Ba2Ca5 (C2/m) was studied in DFT (PBEsol), where its shortest distance between two atoms equals 3.781 Å.
LiMg2Sn (Cm) was studied in DFT-LDA, where its shortest distance between two atoms equals 2.913 Å.
Within DFT (PBE), RuNiGeSi (P21/m) is found to have a shortest distance between two atoms of 2.343 Å.
Within DFT (PBE), InGaAl2N4 (Cm) is found to have a shortest distance between two atoms of 1.881 Å.
Within DFT (PBE), ordered Sc0.6Al0.4N (C2/m) is found to have a shortest distance between two atoms of 2.025 Å.
ordered Mg0.75Zn0.25O (C2/m) was studied in DFT (PBEsol), where its shortest distance between two atoms equals 2.095 Å.
Within r2SCAN meta-GGA, WMo2C3 (Cm) is found to have a shortest distance between two atoms of 2.191 Å.
CoPt (C2/m) was studied in DFT (PBEsol), where its shortest distance between two atoms equals 2.536 Å.
Within DFT (PBE), TiSi2O6 (C2/c) is found to have a shortest distance between two atoms of 1.623 Å.
ordered CuIn0.5Al0.5O2 (C2/m) was studied in DFT (PBE), where its shortest distance between two atoms equals 1.874 Å.
Co4Pt2Ni (C2/m) was studied in DFT (PBEsol), where its shortest distance between two atoms equals 2.358 Å.
La2YLuO6 (Cm) was studied in DFT (PBE), where its shortest distance between two atoms equals 2.151 Å.